Computed values

compound & case & theory & remark & result \\
\hline
amorphous In-Ga mixed oxide with a molar In-to-Ga ratio of 2:1 & O atom (of a hydroxyl; neighbours In at 2.15 Å (which has 5 O), In at 2.20 Å (6 O), In at 2.25 Å (6 O); H at 0.986 Å; 0.99 Å from the defect) at interstitial H (charge +1; as a hydroxyl; nearest metals In at 2.5 Å, In at 2.7 Å, Ga at 2.7 Å, In at 2.7 Å and In at 2.9 Å), convolved with a 1 eV broadening function, energies calibrated on the observed peak of ZnO & LAK with a full core hole on r2SCAN geometries & not checked against measurements; a learned potential made the glass & σ_peak (O K-edge absorption, 1st of 4 peaks) 1.00 Mb; O K-edge absorption cross section at the 2nd of 4 peaks 1.21 Mb; O K-edge XAS peak height (absolute cross section, 3rd of 4 peaks) 0.77 Mb; O K-edge absorption cross section at the 4th of 4 peaks 0.79 Mb \\
amorphous In-Ga mixed oxide with a molar In-to-Ga ratio of 1:5 & O atom (neighbours Ga at 1.80 Å (which has 6 O), Ga at 1.82 Å (4 O)), pristine, quenched model 5, 1 eV broadening, energies calibrated against the measured ZnO peak & LAK with a full core hole on r2SCAN geometries & not checked against measurements; a learned potential made the glass & σ_peak (O K-edge absorption, 1st of 2 peaks) 0.96 Mb; O K-edge absorption cross section at the 2nd of 2 peaks 0.90 Mb \\
a-In–Ga–Zn–O with cation ratio In:Ga:Zn = 3:1:2 & O atom (neighbours Ga at 1.86 Å (which has 4 O), Ga at 1.89 Å (4 O), Ga at 1.98 Å (3 O); 3.29 Å from the defect) at an O vacancy (charge 0; the missing O was bonded to 2 In, 1 Ga and 1 Zn; nearest metals In at 1.7 Å, Ga at 1.8 Å, In at 2.7 Å, Zn at 2.7 Å and Ga at 3.6 Å), convolved with a 1 eV broadening function, energies calibrated on the observed peak of ZnO & r2SCAN with a full core hole & not checked against measurements; a learned potential made the glass & σ_peak (O K-edge absorption, 1st of 3 peaks) 1.28 Mb; O K-edge absorption cross section at the 2nd of 3 peaks 0.76 Mb; O K-edge XAS peak height (absolute cross section, 3rd of 3 peaks) 0.35 Mb \\
amorphous In-Zn mixed oxide with a molar In-to-Zn ratio of 1:2 & O atom (neighbours Zn at 1.98 Å (which has 4 O), In at 2.06 Å (5 O), In at 2.10 Å (5 O); 2.53 Å from the defect) at an O vacancy (charge 0; the missing O was bonded to 2 In and 2 Zn; nearest metals In at 2.0 Å, Zn at 2.0 Å, Zn at 2.1 Å, In at 2.4 Å and Zn at 3.4 Å), convolved with a 1 eV broadening function, energies calibrated on the observed peak of ZnO & r2SCAN with a full core hole & not checked against measurements; a learned potential made the glass; it may ionize in a larger cell & σ_peak (O K-edge absorption, 1st of 3 peaks) 0.92 Mb; O K-edge absorption cross section at the 2nd of 3 peaks 0.69 Mb; O K-edge XAS peak height (absolute cross section, 3rd of 3 peaks) 0.53 Mb \\
amorphous Ga-Zn mixed oxide with a molar Ga-to-Zn ratio of 5:1 & O atom (neighbours Ga at 1.80 Å (which has 4 O), Ga at 1.86 Å (4 O), Zn at 1.99 Å (4 O)), pristine, quenched model 3, 1 eV broadening, energies calibrated against the measured ZnO peak & r2SCAN with half a core hole & not checked against measurements; a learned potential made the glass & X-ray absorption cross section at the single peak of the oxygen K edge 1.05 Mb \\
a-In–Ga–Zn–O with cation ratio In:Ga:Zn = 3:1:1 & mean spectrum of 8 random O atoms, pristine, quenched model 8, 1 eV broadening, energies calibrated against the measured ZnO peak & r2SCAN with half a core hole & not checked against measurements; a learned potential made the glass & σ_peak (O K-edge absorption, 1st of 2 peaks) 0.92 Mb; O K-edge absorption cross section at the 2nd of 2 peaks 0.91 Mb \\
amorphous Ga-Zn mixed oxide with a molar Ga-to-Zn ratio of 1:5 & O atom (of a hydroxyl; neighbours Zn at 1.94 Å (which has 4 O), Zn at 2.05 Å (4 O), Zn at 2.07 Å (4 O); H at 1.003 Å; 1.0 Å from the defect) at interstitial H (charge +1; as a hydroxyl; nearest metals Zn at 2.4 Å, Zn at 2.4 Å, Zn at 2.6 Å, Zn at 2.8 Å and Zn at 2.8 Å), convolved with a 1 eV broadening function, energies calibrated on the observed peak of ZnO & LAK with a full core hole on r2SCAN geometries & not checked against measurements; a learned potential made the glass; includes a lasting rearrangement of the glass & X-ray absorption cross section at the single peak of the oxygen K edge 1.64 Mb \\
amorphous In-Ga-Zn oxide (In:Ga:Zn = 4:1:1) & O atom (neighbours In at 2.10 Å (which has 6 O), In at 2.13 Å (6 O), In at 2.18 Å (5 O), In at 2.39 Å (4 O); 3.07 Å from the defect) at an O vacancy (charge 0; the missing O was bonded to 4 In; nearest metals In at 1.9 Å, In at 2.2 Å, In at 2.3 Å, In at 2.7 Å and In at 3.9 Å), 1 eV broadening, energy scale calibrated to ZnO's measured peak & r2SCAN with half a core hole & not checked against measurements; a learned potential made the glass & X-ray absorption cross section at the single peak of the oxygen K edge 1.40 Mb \\
amorphous Ga-Zn mixed oxide with a molar Ga-to-Zn ratio of 1:1 & O atom (of a hydroxyl; neighbours Ga at 1.90 Å (which has 4 O), Zn at 2.14 Å (4 O), Zn at 2.33 Å (4 O); H at 0.989 Å; 0.99 Å from the defect) at interstitial H (charge +1; as a hydroxyl; nearest metals Ga at 2.4 Å, Ga at 2.6 Å, Zn at 2.6 Å, Zn at 2.6 Å and Zn at 2.6 Å), convolved with a 1 eV broadening function, energies calibrated on the observed peak of ZnO & r2SCAN with half a core hole & not checked against measurements; a learned potential made the glass; includes a lasting rearrangement of the glass & X-ray absorption cross section at the single peak of the oxygen K edge 1.50 Mb \\
amorphous In-Ga mixed oxide with a molar In-to-Ga ratio of 3:1 & O atom (neighbours In at 2.08 Å (which has 5 O), In at 2.12 Å (5 O), In at 2.12 Å (5 O); 2.68 Å from the defect) at an O vacancy (charge +2; the missing O was bonded to 3 In; nearest metals In at 2.4 Å, In at 2.6 Å, In at 2.8 Å, In at 2.8 Å and Ga at 2.9 Å), convolved with a 1 eV broadening function, energies calibrated on the observed peak of ZnO & r2SCAN with a full core hole & not checked against measurements; a learned potential made the glass & σ_peak (O K-edge absorption, 1st of 4 peaks) 0.94 Mb; O K-edge absorption cross section at the 2nd of 4 peaks 0.65 Mb; O K-edge XAS peak height (absolute cross section, 3rd of 4 peaks) 0.61 Mb; O K-edge absorption cross section at the 4th of 4 peaks 0.40 Mb \\
amorphous In-Zn mixed oxide with a molar In-to-Zn ratio of 1:5 & O atom (neighbours Zn at 1.98 Å (which has 4 O), Zn at 2.01 Å (4 O), Zn at 2.02 Å (4 O), Zn at 2.14 Å (4 O), Zn at 2.24 Å (4 O); 2.37 Å from the defect) at an O vacancy (charge +2; the missing O was bonded to 4 Zn; nearest metals Zn at 1.7 Å, Zn at 2.4 Å, Zn at 2.7 Å, Zn at 2.9 Å and In at 3.1 Å), convolved with a 1 eV broadening function, energies calibrated on the observed peak of ZnO & LAK with a full core hole on r2SCAN geometries & not checked against measurements; a learned potential made the glass; includes a lasting rearrangement of the glass & σ_peak (O K-edge absorption, 1st of 2 peaks) 1.20 Mb; O K-edge absorption cross section at the 2nd of 2 peaks 0.45 Mb \\
a-In–Ga–Zn–O with cation ratio In:Ga:Zn = 2:3:1 & O atom (neighbours Ga at 1.90 Å (which has 4 O), Ga at 1.90 Å (4 O), Zn at 2.00 Å (4 O), Zn at 2.15 Å (4 O)), pristine, quenched model 8, 1 eV broadening, energies calibrated against the measured ZnO peak & r2SCAN with half a core hole & not checked against measurements; a learned potential made the glass & σ_peak (O K-edge absorption, 1st of 2 peaks) 1.28 Mb; O K-edge absorption cross section at the 2nd of 2 peaks 1.00 Mb \\
amorphous Ga-Zn mixed oxide with a molar Ga-to-Zn ratio of 1:2 & O atom (neighbours Zn at 1.81 Å (which has 3 O), Ga at 1.86 Å (4 O), Zn at 1.99 Å (4 O); 2.44 Å from the defect) at an O vacancy (charge +2; the missing O was bonded to 1 Ga and 3 Zn; nearest metals Ga at 2.1 Å, Zn at 2.4 Å, Zn at 2.4 Å, Zn at 2.6 Å and Zn at 3.3 Å), convolved with a 1 eV broadening function, energies calibrated on the observed peak of ZnO & r2SCAN with half a core hole & not checked against measurements; a learned potential made the glass; includes a lasting rearrangement of the glass & σ_peak (O K-edge absorption, 1st of 3 peaks) 1.04 Mb; O K-edge absorption cross section at the 2nd of 3 peaks 0.54 Mb; O K-edge XAS peak height (absolute cross section, 3rd of 3 peaks) 0.39 Mb \\
a-In–Ga–Zn–O with cation ratio In:Ga:Zn = 1:4:1 & O atom (neighbours Ga at 1.93 Å (which has 5 O), In at 2.11 Å (6 O), In at 2.27 Å (6 O)), pristine, quenched model 2, 1 eV broadening, energies calibrated against the measured ZnO peak & LAK with a full core hole on r2SCAN geometries & not checked against measurements; a learned potential made the glass & σ_peak (O K-edge absorption, 1st of 5 peaks) 0.89 Mb; O K-edge absorption cross section at the 2nd of 5 peaks 0.83 Mb; O K-edge XAS peak height (absolute cross section, 3rd of 5 peaks) 0.71 Mb; O K-edge absorption cross section at the 4th of 5 peaks 0.47 Mb; O K-edge absorption cross section at the 5th of 5 peaks 0.43 Mb \\
melt-quenched amorphous InGaZnO4 (quench rate 3 K/ps) & O atom (neighbours Zn at 2.13 Å (which has 4 O), In at 2.16 Å (5 O), In at 2.16 Å (4 O), In at 2.28 Å (5 O); 2.83 Å from the defect) at an O vacancy (charge +2; the missing O was bonded to 3 In; nearest metals In at 2.2 Å, In at 2.3 Å, In at 2.4 Å, Zn at 2.8 Å and Ga at 3.4 Å), convolved with a 1 eV broadening function, energies calibrated on the observed peak of ZnO & r2SCAN with half a core hole & not checked against measurements; a learned potential made the glass; includes a lasting rearrangement of the glass & σ_peak (O K-edge absorption, 1st of 2 peaks) 1.18 Mb; O K-edge absorption cross section at the 2nd of 2 peaks 1.14 Mb \\
amorphous In-Zn oxide (In:Zn = 1:1) & O atom (neighbours Zn at 1.95 Å (which has 4 O), In at 2.07 Å (5 O), In at 2.13 Å (5 O); 3.56 Å from the defect) at an O vacancy (charge 0; the missing O was bonded to 1 In and 3 Zn; nearest metals In at 1.5 Å, Zn at 1.9 Å, Zn at 2.2 Å, Zn at 2.9 Å and Zn at 3.3 Å), 1 eV broadening, energy scale calibrated to ZnO's measured peak & r2SCAN with half a core hole & not checked against measurements; a learned potential made the glass & σ_peak (O K-edge absorption, 1st of 3 peaks) 0.88 Mb; O K-edge absorption cross section at the 2nd of 3 peaks 0.82 Mb; O K-edge XAS peak height (absolute cross section, 3rd of 3 peaks) 0.53 Mb \\
a-In–Ga–Zn–O with cation ratio In:Ga:Zn = 2:1:1 & O atom (neighbours Ga at 1.83 Å (which has 4 O), Ga at 1.95 Å (5 O), In at 2.16 Å (6 O)), pristine, quenched model 8, 1 eV broadening, energies calibrated against the measured ZnO peak & r2SCAN with a full core hole & not checked against measurements; a learned potential made the glass & σ_peak (O K-edge absorption, 1st of 4 peaks) 0.84 Mb; O K-edge absorption cross section at the 2nd of 4 peaks 0.67 Mb; O K-edge XAS peak height (absolute cross section, 3rd of 4 peaks) 0.95 Mb; O K-edge absorption cross section at the 4th of 4 peaks 0.35 Mb \\
a-In–Ga–Zn–O with cation ratio In:Ga:Zn = 10:1:1 & O atom (neighbours In at 2.12 Å (which has 6 O), In at 2.15 Å (5 O), In at 2.20 Å (6 O), In at 2.27 Å (5 O)), pristine, quenched model 7, 1 eV broadening, energies calibrated against the measured ZnO peak & r2SCAN with half a core hole & not checked against measurements; a learned potential made the glass & σ_peak (O K-edge absorption, 1st of 2 peaks) 1.21 Mb; O K-edge absorption cross section at the 2nd of 2 peaks 0.93 Mb \\
amorphous In-Ga mixed oxide with a molar In-to-Ga ratio of 1:2 & O atom (of a hydroxyl; neighbours Ga at 2.09 Å (which has 5 O), In at 2.23 Å (5 O), In at 2.35 Å (6 O); H at 1.007 Å; 1.01 Å from the defect) at interstitial H (charge +1; as a hydroxyl; nearest metals Ga at 2.3 Å, In at 2.4 Å, In at 2.6 Å, Ga at 2.7 Å and In at 2.9 Å), convolved with a 1 eV broadening function, energies calibrated on the observed peak of ZnO & LAK with a full core hole on r2SCAN geometries & not checked against measurements; a learned potential made the glass & σ_peak (O K-edge absorption, 1st of 3 peaks) 0.78 Mb; O K-edge absorption cross section at the 2nd of 3 peaks 0.78 Mb; O K-edge XAS peak height (absolute cross section, 3rd of 3 peaks) 1.25 Mb \\
a-In–Ga–Zn–O with cation ratio In:Ga:Zn = 1:3:6 & O atom (of a hydroxyl; neighbours Zn at 2.05 Å (which has 4 O), Zn at 2.06 Å (4 O), Zn at 2.09 Å (4 O); H at 1.005 Å; 1.0 Å from the defect) at interstitial H (charge +1; as a hydroxyl; nearest metals Zn at 2.3 Å, Zn at 2.4 Å, Zn at 2.8 Å, Zn at 2.9 Å and In at 2.9 Å), convolved with a 1 eV broadening function, energies calibrated on the observed peak of ZnO & LAK with a full core hole on r2SCAN geometries & not checked against measurements; a learned potential made the glass & σ_peak (O K-edge absorption, 1st of 3 peaks) 1.17 Mb; O K-edge absorption cross section at the 2nd of 3 peaks 1.60 Mb; O K-edge XAS peak height (absolute cross section, 3rd of 3 peaks) 0.44 Mb \\
amorphous In-Zn oxide (In:Zn = 5:1) & O atom (neighbours Zn at 1.98 Å (which has 4 O), In at 2.08 Å (5 O), In at 2.15 Å (6 O)), defect-free, quenched sample 3, 1 eV broadening, energy scale calibrated to ZnO's measured peak & LAK with a full core hole on r2SCAN geometries & not checked against measurements; a learned potential made the glass & σ_peak (O K-edge absorption, 1st of 3 peaks) 0.94 Mb; O K-edge absorption cross section at the 2nd of 3 peaks 0.70 Mb; O K-edge XAS peak height (absolute cross section, 3rd of 3 peaks) 0.40 Mb \\
amorphous In-Ga-Zn oxide (In:Ga:Zn = 1:3:2) & O atom (of a hydroxyl; neighbours Ga at 1.91 Å (which has 5 O), Zn at 2.07 Å (5 O); H at 0.971 Å; 0.97 Å from the defect) at interstitial H (charge +1; as a hydroxyl; nearest metals Ga at 2.3 Å, Ga at 2.4 Å, Zn at 2.5 Å, Zn at 2.9 Å and Ga at 3.1 Å), 1 eV broadening, energy scale calibrated to ZnO's measured peak & r2SCAN with a full core hole & not checked against measurements; a learned potential made the glass; includes a lasting rearrangement of the glass & σ_peak (O K-edge absorption, 1st of 3 peaks) 1.60 Mb; O K-edge absorption cross section at the 2nd of 3 peaks 0.85 Mb; O K-edge XAS peak height (absolute cross section, 3rd of 3 peaks) 0.82 Mb \\
glassy In2O3 & O atom (neighbours In at 2.07 Å (which has 5 O), In at 2.14 Å (5 O), In at 2.16 Å (6 O)), pristine, quenched model 7, 1 eV broadening, energies calibrated against the measured ZnO peak & r2SCAN with a full core hole & not checked against measurements; a learned potential made the glass & σ_peak (O K-edge absorption, 1st of 3 peaks) 1.15 Mb; O K-edge absorption cross section at the 2nd of 3 peaks 0.76 Mb; O K-edge XAS peak height (absolute cross section, 3rd of 3 peaks) 0.46 Mb \\
a-In–Ga–Zn–O with cation ratio In:Ga:Zn = 4:2:3 & O atom (neighbours Ga at 1.86 Å (which has 4 O), Zn at 1.99 Å (4 O), In at 2.12 Å (6 O), Zn at 2.13 Å (4 O)), pristine, quenched model 6, 1 eV broadening, energies calibrated against the measured ZnO peak & r2SCAN with a full core hole & not checked against measurements; a learned potential made the glass & σ_peak (O K-edge absorption, 1st of 3 peaks) 1.12 Mb; O K-edge absorption cross section at the 2nd of 3 peaks 1.13 Mb; O K-edge XAS peak height (absolute cross section, 3rd of 3 peaks) 0.39 Mb \\
amorphous Ga-Zn oxide (Ga:Zn = 2:1) & O atom (neighbours Ga at 1.87 Å (which has 4 O), Ga at 1.88 Å (5 O), Zn at 1.96 Å (3 O)), defect-free, quenched sample 4, 1 eV broadening, energy scale calibrated to ZnO's measured peak & r2SCAN with a full core hole & not checked against measurements; a learned potential made the glass & σ_peak (O K-edge absorption, 1st of 2 peaks) 1.25 Mb; O K-edge absorption cross section at the 2nd of 2 peaks 1.00 Mb \\
amorphous In-Zn mixed oxide with a molar In-to-Zn ratio of 2:1 & O atom (neighbours Zn at 1.93 Å (which has 4 O), Zn at 2.03 Å (4 O), Zn at 2.05 Å (4 O), In at 2.22 Å (6 O)), pristine, quenched model 1, 1 eV broadening, energies calibrated against the measured ZnO peak & LAK with a full core hole on r2SCAN geometries & not checked against measurements; a learned potential made the glass & σ_peak (O K-edge absorption, 1st of 3 peaks) 1.14 Mb; O K-edge absorption cross section at the 2nd of 3 peaks 0.48 Mb; O K-edge XAS peak height (absolute cross section, 3rd of 3 peaks) 0.39 Mb \\
a-In–Ga–Zn–O with cation ratio In:Ga:Zn = 2:1:3 & O atom (neighbours Ga at 1.89 Å (which has 4 O), Zn at 1.95 Å (5 O), Zn at 1.96 Å (4 O), In at 2.18 Å (6 O)), pristine, quenched model 4, 1 eV broadening, energies calibrated against the measured ZnO peak & r2SCAN with half a core hole & not checked against measurements; a learned potential made the glass & σ_peak (O K-edge absorption, 1st of 3 peaks) 1.02 Mb; O K-edge absorption cross section at the 2nd of 3 peaks 1.07 Mb; O K-edge XAS peak height (absolute cross section, 3rd of 3 peaks) 1.03 Mb \\
a-In–Ga–Zn–O with cation ratio In:Ga:Zn = 3:2:1 & O atom (neighbours In at 2.07 Å (which has 5 O), In at 2.10 Å (4 O), In at 2.13 Å (5 O)), pristine, quenched model 2, 1 eV broadening, energies calibrated against the measured ZnO peak & r2SCAN with a full core hole & not checked against measurements; a learned potential made the glass & σ_peak (O K-edge absorption, 1st of 2 peaks) 1.29 Mb; O K-edge absorption cross section at the 2nd of 2 peaks 0.79 Mb \\